Relaxed structures from a DFT study of Ga on Al's site near the interface of Al2O3 on Al0.25Ga0.75N(0001)

They can include metastable forms and reference structures, such as a clean host or a free molecule. Learned potentials proposed many of the starting structures, and made any amorphous part.

A periodic cell (Al70Ga57H4N75O79, charge +1, net moment 1 μB), relaxed in r2SCAN:
285
Lattice="11.4785 0 0 -0.4415 11.47 0 -0.3357 -0.4538 23.5157" pbc="T T T"
N 3.492 0.897 0.022
N 5.581 3.188 0.061
N 2.531 4.012 0.127
N 10.947 4.808 0.115
N 7.842 5.506 0.082
N 0.802 10.102 0.066
N 0.356 1.696 0.2
N 8.721 2.412 0.162
N 4.712 6.303 0.209
N 6.922 8.605 0.194
N 6.537 0.176 0.322
N 1.736 7.094 0.281
N 10.039 7.856 0.336
N 3.95 9.342 0.26
N 9.114 10.934 0.337
Al 5.173 1.464 0.732
Ga 2.183 2.19 0.724
Ga 10.477 3.02 0.75
Ga 7.349 3.732 0.694
Ga 4.319 4.481 0.767
Ga 1.218 5.269 0.802
Ga 9.571 6.014 0.812
Ga 6.538 6.779 0.784
Al 3.486 7.589 0.846
Ga 2.565 10.634 0.76
Ga 10.957 11.351 0.806
Al 8.283 0.731 0.886
Ga 0.355 8.366 0.853
Ga 8.666 9.106 0.904
Al 5.665 9.85 0.863
N 5.173 1.404 2.68
N 2.155 2.18 2.702
N 10.518 2.982 2.708
N 7.4 3.738 2.699
N 4.319 4.501 2.73
N 6.527 6.81 2.743
N 3.401 7.571 2.735
N 2.554 10.68 2.725
N 8.242 0.696 2.766
N 1.242 5.316 2.758
N 9.616 6.025 2.77
N 0.397 8.319 2.797
N 8.728 9.103 2.823
N 5.663 9.905 2.752
N 10.952 11.384 2.752
Al 6.505 0.195 3.343
Al 3.444 0.943 3.338
Ga 5.637 3.202 3.321
Ga 2.548 3.985 3.341
Ga 3.872 9.377 3.347
Ga 0.369 1.71 3.354
Ga 8.739 2.486 3.356
Ga 10.955 4.758 3.381
Ga 7.836 5.515 3.359
Ga 4.754 6.296 3.351
Al 1.686 7.057 3.375
Ga 10.074 7.82 3.382
Ga 6.954 8.594 3.405
Ga 0.812 10.129 3.396
Ga 9.168 10.906 3.392
N 6.529 0.191 5.246
N 3.414 0.909 5.256
N 0.322 1.734 5.314
N 8.793 2.488 5.318
N 5.654 3.225 5.282
N 2.554 3.987 5.295
N 10.938 4.717 5.343
N 7.821 5.555 5.315
N 4.803 6.325 5.309
N 1.674 7.047 5.274
N 10.044 7.851 5.336
N 3.848 9.399 5.301
N 0.834 10.139 5.344
N 9.181 10.853 5.348
N 6.997 8.575 5.358
Ga 8.293 0.693 5.923
Ga 5.182 1.441 5.903
Ga 2.108 2.203 5.946
Al 10.515 2.969 5.949
Ga 7.424 3.744 5.916
Ga 4.328 4.52 5.89
Ga 1.233 5.268 5.949
Ga 9.616 6.038 5.919
Al 6.537 6.82 5.906
Ga 3.437 7.594 5.915
Ga 0.358 8.341 5.934
Al 8.742 9.101 5.926
Ga 5.639 9.881 5.913
Al 2.56 10.645 5.927
Ga -0.08 -0.068 5.959
N 4.287 4.506 7.83
N 6.547 6.82 7.793
N 8.768 9.112 7.826
N 2.582 10.62 7.827
N -0.041 -0.039 7.922
N 8.301 0.718 7.888
N 5.175 1.457 7.856
N 2.073 2.239 7.924
N 10.513 2.914 7.862
N 7.455 3.708 7.87
N 1.269 5.237 7.924
N 9.634 6.024 7.862
N 3.449 7.635 7.866
N 0.366 8.329 7.882
N 5.601 9.888 7.865
Ga 5.643 3.247 8.442
Ga 4.772 6.31 8.415
Ga 6.977 8.628 8.439
Ga 6.515 0.204 8.497
Ga 3.409 0.934 8.516
Al 0.349 1.702 8.548
Al 8.766 2.462 8.462
Al 2.59 3.979 8.48
Ga 10.927 4.73 8.501
Ga 7.852 5.535 8.459
Ga 1.696 7.065 8.504
Ga 10.078 7.809 8.496
Al 3.87 9.389 8.473
Ga 0.826 10.106 8.539
Ga 9.212 10.899 8.49
N 4.787 6.291 10.333
N 8.795 2.476 10.356
N 5.624 3.282 10.378
N 2.675 3.991 10.388
N 7.826 5.547 10.403
N 10.085 7.78 10.439
N 6.96 8.711 10.372
N 3.874 9.427 10.368
N 9.24 10.899 10.445
N 6.48 0.219 10.47
N 3.384 0.903 10.486
N 0.321 1.696 10.498
N 10.898 4.708 10.471
N 1.712 7.044 10.475
N 0.868 10.058 10.503
Ga 7.421 3.732 10.922
Ga 1.259 5.214 10.886
Ga 8.297 0.696 11.033
Ga 5.135 1.53 11.037
Al 4.402 4.575 10.991
Ga 6.522 6.876 10.959
Ga 3.512 7.61 10.975
Ga 8.769 9.121 10.993
Al 5.612 9.915 10.995
Ga 2.102 2.246 11.078
Al 10.482 2.946 11.055
Ga 9.564 6.026 11.128
Ga 0.361 8.27 11.146
Al 2.571 10.611 11.117
Ga -0.033 -0.166 11.194
H 8.354 0.649 12.589
O 4.771 4.776 12.749
O 1.206 5.012 12.712
O 6.611 7.369 12.72
O 5.354 9.918 12.733
O 7.363 3.377 12.756
O 3.887 7.487 12.776
O 9.092 9.004 12.813
O 4.751 2.038 12.854
O 10.421 3.001 12.879
O 9.001 6.167 12.934
O 2.606 10.792 12.91
O 1.884 2.445 12.995
O 0.254 7.888 13.044
O -0.224 10.748 12.995
Al 8.173 7.696 13.537
Al 5.71 3.397 13.637
Al 0.533 3.603 13.691
Al 5.333 8.302 13.702
Al 8.779 2.846 13.753
Al 4.012 6.04 13.803
Al 0.877 6.392 13.779
Al 4.179 10.742 13.835
Al 3.331 2.183 13.993
Al 10.603 9.207 13.959
Al 1.163 11.17 14.198
O 8.696 1.248 14.569
O -0.302 5.321 14.581
O 2.435 6.182 14.658
O 5.558 0.403 14.818
O 4.162 3.557 14.845
Ga 9.322 5.692 14.754
O 6.99 8.567 14.757
O 5.121 6.793 14.915
O 4.256 9.313 14.869
O 3.113 0.701 14.995
O 9.629 7.65 14.984
O 0.458 0.807 15.075
O 6.707 2.901 15.087
O 9.049 3.885 15.111
O 0.764 9.656 15.123
O 9.496 10.204 15.123
Al 10.187 0.454 15.253
Al 7.057 1.077 15.436
O 0.893 3.359 15.422
O 7.488 5.816 15.576
Al 8.029 9.548 15.854
Al 6.521 7.243 16.021
Al 7.49 4.112 16.224
Al -0.101 4.754 16.349
Al 4.524 0.764 16.359
Al 2.37 6.37 16.425
O 7.286 11.018 16.415
Al 0.563 1.942 16.562
Al 4.342 3.873 16.592
Al 4.043 9.044 16.561
O 2.53 8.117 16.74
O 10.3 1.316 16.763
Al 1 9.123 16.781
O 9.773 5.698 16.875
O 0.746 6.177 16.856
Al 9.669 7.477 16.916
O 6.162 1.346 17.039
O 8.004 8.166 16.982
O 3.816 2.274 17.131
O 5.921 4.403 17.246
O 5.321 7.958 17.228
O 3.266 5.127 17.3
O 10.817 8.79 17.31
O 3.959 10.674 17.303
O -0.197 3.426 17.568
O 8.485 3.71 17.705
Al 7.17 0.296 17.939
O 1.515 1.335 18.006
Al 9.614 2.396 17.965
O 1.577 9.819 18.37
Al 9.077 5.261 18.581
O 8.49 1.117 18.662
Al 3.253 2.236 18.805
O 9.73 7.147 18.897
Al 5.071 7.59 18.95
Al 10.271 9.208 18.987
Al 1.518 -0.078 19.11
Al 5.884 4.552 19.058
O 5.901 10.718 19.096
O 2.106 3.601 19.224
Al 2.92 5.234 19.249
O 8.677 10.03 19.218
Al 4.085 10.582 19.22
O -0.635 10.928 19.186
Al 0.278 3.371 19.35
O 4.646 5.927 19.315
O 3.748 8.74 19.273
O 1.681 6.574 19.361
O 3.399 0.538 19.483
O 10.561 2.066 19.49
O 4.788 3.192 19.537
O 10.638 4.853 19.531
Al 1.95 8.379 19.533
Al 9.846 0.396 19.574
O 7.517 5.141 19.588
Al -0.18 6.593 19.715
Al 7.104 9.614 19.732
O 6.498 8.017 19.814
O 0.126 8.449 19.97
O 1.58 -0.334 21.028
O 6.695 1.99 21.25
O 0.54 3.527 21.232
O 3.034 5.052 21.182
O 3.987 10.542 21.2
O 9.285 0.538 21.301
O 3.403 2.215 21.446
Al 5.207 2.862 21.398
O 5.783 4.679 21.435
O 2.051 8.595 21.356
O 8.919 3.774 21.479
Al 7.579 5.056 21.514
O 10.822 6.305 21.478
O 7.225 9.686 21.506
Al 3.181 0.385 21.551
O 8.014 6.848 21.619
O 4.822 7.566 21.607
O 10.013 9.206 21.629
Al 0.472 9.525 21.628
Al 10.584 4.477 21.702
Al 8.327 2.045 21.776
Al 2.232 3.565 21.756
Al 6.62 8 21.759
Al 4.461 5.822 21.853
Al 3.672 8.933 21.907
Al 9.623 7.471 22.022
Al 8.739 10.403 22.032
H 0.015 1.221 22.694
H 6.228 -0.295 22.811
H 1.363 6.665 22.776

A periodic cell (Al70Ga57H4N75O79, charge +2), relaxed in r2SCAN:
285
Lattice="11.4785 0 0 -0.4415 11.47 0 -0.3357 -0.4538 23.5157" pbc="T T T"
N 3.504 0.9 0.028
N 2.541 4.009 0.133
N 10.945 4.8 0.109
N 7.843 5.502 0.101
N 0.802 10.101 0.062
N 0.366 1.692 0.202
N 8.724 2.408 0.182
N 4.711 6.297 0.225
N 6.924 8.595 0.199
N 6.54 0.161 0.341
N 1.737 7.09 0.279
N 10.039 7.855 0.331
N 3.953 9.34 0.256
N 9.115 10.932 0.339
N 5.611 3.176 0.405
Ga 2.189 2.185 0.737
Al 5.17 1.403 0.802
Ga 10.491 3.013 0.754
Ga 7.405 3.739 0.753
Ga 4.298 4.502 0.814
Ga 1.214 5.266 0.8
Ga 9.582 6.017 0.813
Ga 6.541 6.775 0.797
Al 3.482 7.592 0.85
Ga 0.355 8.363 0.85
Ga 2.563 10.627 0.759
Ga 10.96 11.347 0.809
Al 8.286 0.721 0.901
Ga 8.67 9.102 0.907
Al 5.668 9.834 0.872
N 5.172 1.382 2.734
N 2.159 2.177 2.71
N 10.522 2.978 2.712
N 3.4 7.571 2.738
N 2.553 10.677 2.723
N 8.245 0.691 2.779
N 7.412 3.739 2.758
N 4.313 4.503 2.779
N 1.24 5.312 2.756
N 9.617 6.026 2.772
N 6.526 6.808 2.757
N 0.397 8.316 2.792
N 8.729 9.1 2.825
N 5.665 9.897 2.759
N 10.954 11.381 2.752
Ga 5.637 3.191 3.34
Al 6.515 0.177 3.367
Al 3.433 0.931 3.361
Ga 0.371 1.703 3.36
Ga 8.758 2.471 3.375
Ga 2.531 3.982 3.358
Ga 10.954 4.756 3.385
Ga 7.845 5.529 3.378
Ga 4.751 6.309 3.369
Al 1.683 7.055 3.375
Ga 10.078 7.821 3.384
Ga 6.958 8.594 3.414
Ga 3.869 9.377 3.354
Ga 0.811 10.123 3.397
Ga 9.175 10.899 3.398
N 6.531 0.186 5.263
N 3.411 0.905 5.27
N 0.322 1.732 5.317
N 8.794 2.485 5.331
N 5.654 3.223 5.299
N 2.552 3.986 5.306
N 10.937 4.717 5.345
N 7.823 5.555 5.329
N 4.802 6.325 5.32
N 1.672 7.045 5.272
N 10.043 7.849 5.337
N 3.847 9.398 5.305
N 0.834 10.137 5.343
N 6.998 8.574 5.363
N 9.183 10.85 5.351
Ga 8.297 0.686 5.933
Ga 5.181 1.434 5.913
Ga 7.426 3.741 5.926
Ga 4.327 4.518 5.899
Ga 9.623 6.04 5.925
Al 6.537 6.822 5.913
Ga 3.431 7.595 5.919
Ga 0.358 8.34 5.935
Al 8.744 9.099 5.93
Ga 5.638 9.874 5.921
Al 2.557 10.639 5.934
Ga -0.077 -0.071 5.962
Ga 2.105 2.199 5.956
Al 10.521 2.969 5.955
Ga 1.232 5.27 5.955
N 4.287 4.506 7.836
N 6.546 6.819 7.797
N 8.768 9.112 7.828
N 2.581 10.617 7.83
N -0.042 -0.04 7.921
N 8.302 0.716 7.892
N 5.176 1.455 7.862
N 2.073 2.238 7.927
N 10.515 2.914 7.864
N 7.456 3.708 7.876
N 1.269 5.237 7.925
N 9.634 6.024 7.866
N 3.447 7.633 7.866
N 0.366 8.328 7.88
N 5.601 9.886 7.869
Ga 5.643 3.246 8.445
Ga 4.77 6.311 8.416
Ga 6.978 8.628 8.442
Ga 6.517 0.202 8.5
Ga 3.407 0.931 8.518
Al 8.769 2.461 8.465
Al 2.588 3.979 8.482
Ga 10.928 4.73 8.504
Ga 7.852 5.536 8.461
Ga 1.694 7.065 8.506
Ga 10.078 7.812 8.497
Al 3.868 9.388 8.474
Ga 0.823 10.106 8.54
Ga 9.214 10.898 8.494
Al 0.349 1.7 8.55
N 4.786 6.293 10.33
N 8.797 2.474 10.355
N 5.626 3.282 10.376
N 2.676 3.99 10.388
N 7.827 5.548 10.402
N 10.085 7.784 10.437
N 6.959 8.71 10.373
N 3.873 9.424 10.365
N 9.237 10.901 10.446
N 6.482 0.218 10.468
N 3.384 0.902 10.483
N 0.322 1.694 10.496
N 10.9 4.709 10.47
N 1.711 7.044 10.473
N 0.864 10.058 10.5
Ga 7.425 3.732 10.917
Ga 1.262 5.215 10.886
Ga 8.297 0.695 11.039
Ga 5.137 1.527 11.03
Al 4.404 4.575 10.984
Ga 6.519 6.872 10.959
Ga 3.51 7.61 10.975
Ga 8.768 9.123 10.993
Al 5.609 9.914 10.994
Ga 2.102 2.244 11.074
Al 10.485 2.946 11.052
Ga 9.567 6.029 11.121
Ga 0.361 8.272 11.145
Al 2.569 10.608 11.11
Ga -0.035 -0.167 11.195
H 8.349 0.652 12.591
O 7.373 3.381 12.749
O 4.787 4.783 12.735
O 1.216 5.014 12.712
O 6.603 7.373 12.717
O 5.345 9.918 12.729
O 4.759 2.035 12.844
O 3.88 7.482 12.776
O 9.088 9.006 12.812
O 10.43 3.004 12.874
O 9.002 6.178 12.923
O 2.596 10.781 12.898
O 1.884 2.443 12.991
O 0.257 7.891 13.039
O -0.23 10.748 12.997
Al 8.163 7.7 13.532
Al 5.717 3.401 13.616
Al 8.79 2.846 13.741
Al 0.541 3.604 13.684
Al 5.322 8.306 13.697
Al 4.015 6.034 13.799
Al 0.887 6.399 13.772
Al 4.167 10.747 13.827
Al 3.336 2.179 13.975
Al 10.599 9.201 13.96
Al 1.161 11.162 14.189
O 8.705 1.254 14.569
O -0.291 5.334 14.582
Ga 9.339 5.704 14.729
O 2.438 6.185 14.661
O 5.573 0.396 14.805
O 4.157 3.572 14.808
O 6.987 8.575 14.752
O 5.12 6.794 14.912
O 4.245 9.317 14.863
O 3.13 0.682 14.966
O 9.645 7.658 14.98
O 0.46 0.803 15.08
O 6.711 2.904 15.071
O 9.064 3.894 15.095
O 0.764 9.655 15.127
O 9.495 10.203 15.125
Al 10.186 0.45 15.251
Al 7.065 1.084 15.425
O 0.883 3.359 15.421
O 7.511 5.837 15.533
Al 8.024 9.553 15.851
Al 6.524 7.246 16.007
Al 7.514 4.129 16.176
Al 4.539 0.751 16.326
Al -0.104 4.757 16.346
Al 2.367 6.372 16.425
O 7.291 11.027 16.415
Al 0.542 1.945 16.546
Al 4.34 3.881 16.547
Al 4.038 9.045 16.553
O 10.292 1.311 16.769
O 2.526 8.118 16.754
Al 0.998 9.13 16.785
O 9.774 5.705 16.878
O 0.75 6.166 16.876
Al 9.673 7.485 16.903
O 6.158 1.352 17.029
O 3.801 2.271 17.049
O 8.006 8.167 16.977
O 5.925 4.457 17.151
O 5.325 7.97 17.22
O 3.265 5.116 17.291
O 10.817 8.793 17.323
O 3.953 10.679 17.297
O -0.203 3.424 17.569
O 8.472 3.72 17.692
Al 7.166 0.303 17.931
O 1.52 1.325 17.992
Al 9.604 2.403 17.963
O 1.58 9.829 18.38
Al 9.076 5.272 18.573
O 8.472 1.135 18.675
Al 3.127 2.192 18.66
Al 5.895 4.619 18.927
O 9.726 7.147 18.909
Al 5.072 7.611 18.94
Al 10.26 9.202 18.999
Al 1.506 -0.087 19.132
O 5.894 10.735 19.097
O 2.101 3.587 19.208
Al 2.927 5.227 19.226
O 8.667 10.042 19.222
Al 4.076 10.594 19.209
O -0.643 10.929 19.211
O 4.657 5.941 19.285
O 3.748 8.749 19.278
O 4.804 3.238 19.374
Al 0.266 3.378 19.353
O 1.686 6.567 19.367
O 3.402 0.576 19.483
O 10.561 2.064 19.49
O 10.625 4.847 19.542
Al 1.952 8.375 19.532
Al 9.83 0.401 19.579
O 7.495 5.144 19.574
Al -0.178 6.592 19.718
Al 7.093 9.627 19.739
O 6.495 8.027 19.817
O 0.129 8.449 19.973
O 1.599 -0.316 21.038
Al 5.191 2.891 21.082
O 0.557 3.53 21.233
O 3.052 5.04 21.158
O 3.992 10.548 21.192
O 9.249 0.543 21.305
O 6.627 1.988 21.342
O 2.055 8.601 21.354
O 3.508 2.255 21.481
O 8.897 3.76 21.476
O 5.759 4.628 21.466
Al 7.56 5.039 21.505
O 10.818 6.299 21.48
O 7.216 9.683 21.515
Al 3.215 0.4 21.557
O 8 6.826 21.623
O 4.821 7.548 21.612
O 10.004 9.204 21.622
Al 0.477 9.529 21.627
Al 10.579 4.469 21.695
Al 8.297 2.041 21.801
Al 2.254 3.57 21.763
Al 6.617 7.994 21.758
Al 4.459 5.808 21.87
Al 3.677 8.933 21.9
Al 9.616 7.464 22.015
Al 8.732 10.402 22.035
H 0.029 1.218 22.695
H 6.216 -0.297 22.83
H 1.362 6.664 22.773

A periodic cell (Al70Ga57H4N75O79, charge -1, net moment 1 μB), relaxed in r2SCAN:
285
Lattice="11.4785 0 0 -0.4415 11.47 0 -0.3357 -0.4538 23.5157" pbc="T T T"
N 3.489 0.882 0.01
N 5.571 3.175 0.027
N 8.717 2.396 0.144
N 2.524 3.998 0.12
N 10.943 4.796 0.109
N 7.837 5.493 0.059
N 0.796 10.088 0.054
N 0.351 1.682 0.187
N 4.705 6.289 0.198
N 6.914 8.592 0.182
N 6.531 0.163 0.31
N 1.732 7.081 0.272
N 10.034 7.844 0.325
N 3.945 9.327 0.254
N 9.108 10.921 0.327
Al 5.169 1.456 0.724
Ga 2.176 2.176 0.722
Ga 10.47 3.006 0.745
Ga 7.343 3.718 0.686
Ga 4.316 4.462 0.766
Ga 1.214 5.254 0.803
Ga 9.565 5.999 0.809
Ga 6.533 6.762 0.78
Al 3.481 7.572 0.844
Ga 2.559 10.621 0.759
Ga 10.953 11.34 0.802
Al 8.277 0.719 0.878
Ga 0.35 8.351 0.85
Ga 8.661 9.092 0.901
Al 5.661 9.837 0.86
N 5.165 1.393 2.666
N 2.149 2.168 2.695
N 10.51 2.97 2.696
N 7.39 3.727 2.681
N 4.31 4.49 2.721
N 6.516 6.8 2.732
N 3.392 7.56 2.729
N 5.655 9.895 2.744
N 2.546 10.67 2.717
N 10.943 11.373 2.744
N 8.232 0.685 2.754
N 1.233 5.306 2.754
N 9.604 6.014 2.76
N 0.389 8.307 2.789
N 8.718 9.093 2.815
Al 6.497 0.186 3.339
Al 3.438 0.933 3.334
Ga 5.632 3.194 3.319
Ga 2.542 3.976 3.341
Ga 3.863 9.365 3.347
Ga 0.36 1.7 3.351
Ga 8.73 2.477 3.35
Ga 10.944 4.746 3.377
Ga 7.825 5.503 3.357
Ga 4.746 6.283 3.352
Al 1.678 7.046 3.373
Ga 10.063 7.808 3.381
Ga 6.946 8.581 3.405
Ga 0.803 10.118 3.394
Ga 9.158 10.895 3.391
N 6.519 0.181 5.239
N 3.404 0.898 5.251
N 0.311 1.725 5.309
N 8.783 2.479 5.309
N 5.643 3.215 5.277
N 2.544 3.978 5.293
N 10.926 4.707 5.338
N 7.807 5.547 5.311
N 4.794 6.317 5.308
N 1.664 7.038 5.269
N 10.032 7.842 5.332
N 3.837 9.39 5.298
N 0.825 10.131 5.34
N 9.169 10.842 5.343
N 6.987 8.565 5.355
Ga 8.283 0.685 5.925
Ga 5.174 1.432 5.903
Ga 2.097 2.194 5.943
Al 10.503 2.959 5.944
Ga 7.413 3.734 5.914
Ga 4.319 4.508 5.889
Ga 1.223 5.257 5.946
Ga 9.605 6.028 5.917
Al 6.527 6.81 5.907
Ga 3.427 7.584 5.915
Ga 0.348 8.331 5.932
Al 8.732 9.09 5.927
Ga 5.63 9.872 5.915
Al 2.55 10.635 5.924
Ga 11.387 -0.078 5.959
N 4.274 4.499 7.833
N 6.533 6.815 7.794
N 8.753 9.108 7.823
N 2.571 10.612 7.826
N -0.055 -0.043 7.92
N 8.285 0.714 7.886
N 5.161 1.451 7.857
N 2.06 2.233 7.925
N 10.499 2.906 7.855
N 7.44 3.702 7.868
N 1.258 5.23 7.924
N 9.621 6.017 7.862
N 3.436 7.63 7.87
N 0.352 8.323 7.882
N 5.585 9.882 7.865
Ga 5.632 3.24 8.443
Ga 4.759 6.304 8.414
Ga 6.964 8.625 8.437
Ga 6.504 0.198 8.505
Ga 3.397 0.927 8.514
Al 0.333 1.696 8.543
Al 8.752 2.456 8.462
Al 2.577 3.973 8.478
Ga 10.915 4.721 8.496
Ga 7.839 5.527 8.456
Ga 1.681 7.058 8.504
Ga 10.062 7.804 8.493
Al 3.858 9.384 8.472
Ga 0.811 10.102 8.536
Ga 9.197 10.894 8.496
N 8.783 2.48 10.348
N 4.772 6.285 10.337
N 5.611 3.275 10.385
N 2.664 3.984 10.391
N 7.811 5.542 10.405
N 10.068 7.778 10.442
N 6.943 8.706 10.375
N 3.861 9.422 10.373
N 9.22 10.898 10.447
N 6.468 0.211 10.473
N 3.372 0.895 10.49
N 0.306 1.692 10.497
N 10.885 4.7 10.472
N 1.697 7.037 10.482
N 0.855 10.055 10.506
Ga 7.412 3.725 10.923
Ga 1.244 5.205 10.882
Ga 5.127 1.519 11.036
Al 10.464 2.94 11.048
Al 4.39 4.568 10.988
Ga 6.509 6.873 10.952
Ga 3.497 7.603 10.973
Ga 8.755 9.121 10.987
Al 5.601 9.914 10.992
Ga 8.287 0.697 11.057
Ga 2.087 2.237 11.069
Ga 9.551 6.021 11.119
Ga 0.345 8.265 11.142
Al 2.557 10.605 11.116
Ga -0.054 -0.173 11.188
H 8.328 0.743 12.592
O 1.188 4.997 12.714
O 6.592 7.355 12.723
O 5.344 9.905 12.736
O 7.348 3.382 12.768
O 4.752 4.766 12.753
O 3.869 7.479 12.781
O 9.071 9.001 12.819
O 4.741 2.027 12.865
O 10.41 2.984 12.88
O 8.982 6.164 12.936
O 2.595 10.787 12.917
O 1.872 2.432 12.999
O -0.238 10.735 13
O 0.235 7.882 13.056
Al 8.154 7.689 13.529
Al 5.697 3.391 13.635
Al 8.766 2.813 13.744
Al 0.522 3.582 13.684
Al 5.316 8.288 13.697
Al 3.992 6.029 13.802
Al 0.855 6.38 13.773
Al 4.172 10.73 13.832
Al 10.584 9.202 13.949
Al 3.319 2.177 13.993
Al 1.148 11.165 14.193
O 8.684 1.252 14.631
O -0.321 5.316 14.587
Ga 9.3 5.678 14.742
O 2.413 6.172 14.659
O 5.544 0.386 14.827
O 6.973 8.553 14.761
O 4.141 3.554 14.851
O 5.101 6.779 14.918
O 4.242 9.302 14.869
O 3.097 0.702 15.007
O 9.609 7.639 14.99
O 0.442 0.803 15.07
O 6.672 2.89 15.1
O 9.025 3.873 15.098
O 0.761 9.659 15.131
O 9.484 10.193 15.133
Al 10.174 0.442 15.268
Al 7.042 1.068 15.446
O 0.876 3.349 15.42
O 7.469 5.8 15.585
Al 8.016 9.531 15.855
Al 6.505 7.229 16.018
Al 7.477 4.095 16.223
Al -0.118 4.739 16.345
Al 4.507 0.752 16.361
Al 2.354 6.353 16.425
O 7.263 10.992 16.423
Al 0.558 1.926 16.562
Al 4.338 3.861 16.597
Al 4.029 9.029 16.559
O 2.515 8.101 16.74
O 10.311 1.278 16.79
Al 0.99 9.116 16.78
O 9.759 5.684 16.876
O 0.736 6.149 16.872
Al 9.656 7.464 16.91
O 6.148 1.328 17.049
O 7.99 8.151 16.986
O 3.809 2.264 17.141
O 5.309 7.945 17.226
O 5.914 4.385 17.261
O 3.261 5.118 17.297
O 10.81 8.772 17.308
O 3.948 10.658 17.301
O -0.211 3.407 17.562
O 8.479 3.689 17.699
Al 7.16 0.279 17.943
O 1.505 1.317 18.002
Al 9.61 2.378 17.962
O 1.571 9.806 18.368
Al 9.069 5.243 18.576
O 8.484 1.1 18.656
Al 3.264 2.231 18.825
O 9.724 7.141 18.895
Al 5.063 7.575 18.948
Al 10.262 9.184 18.988
Al 1.512 -0.091 19.107
Al 5.879 4.536 19.079
O 5.893 10.699 19.096
O 2.097 3.59 19.207
Al 2.915 5.218 19.246
O 8.668 10.015 19.198
Al 4.077 10.566 19.22
O -0.641 10.906 19.185
Al 0.271 3.36 19.344
O 4.639 5.915 19.309
O 3.74 8.726 19.262
O 1.68 6.56 19.359
O 3.396 0.521 19.474
O 10.556 2.051 19.489
O 4.775 3.18 19.543
O 10.636 4.843 19.51
Al 1.945 8.364 19.529
Al 9.842 0.379 19.565
O 7.518 5.129 19.582
Al -0.184 6.576 19.706
Al 7.1 9.595 19.724
O 6.493 8.001 19.804
O 0.126 8.431 19.962
O 1.576 -0.35 21.018
O 6.704 1.986 21.21
O 0.537 3.521 21.22
O 3.03 5.034 21.173
O 3.979 10.525 21.191
O 9.28 0.518 21.287
O 2.049 8.583 21.348
O 3.386 2.197 21.426
Al 5.214 2.84 21.428
O 5.781 4.671 21.411
O 8.923 3.761 21.466
Al 7.58 5.043 21.521
O 10.816 6.289 21.466
O 7.223 9.67 21.494
Al 3.174 0.371 21.552
O 8.011 6.839 21.604
O 4.815 7.553 21.591
O 10.006 9.192 21.608
Al 0.468 9.51 21.626
Al 10.582 4.463 21.712
Al 8.322 2.031 21.765
Al 2.227 3.551 21.759
Al 4.456 5.807 21.849
Al 6.616 7.986 21.758
Al 3.668 8.918 21.909
Al 9.62 7.456 22.016
Al 8.735 10.389 22.028
H 0.012 1.205 22.681
H 6.223 -0.309 22.8
H 1.36 6.648 22.767
